vdW-DF2 predicts that ordered HgS0.5Se0.5 (space group #156) has an energy difference ΔE with respect to the I-42d phase of 8.35 meV/atom.
LDA gives germanium disulfide (space group #137) (remark: doubtful: it includes the strain energy of another functional's geometry) an energy difference ΔE with respect to the I-42d phase of 8.12 meV/atom.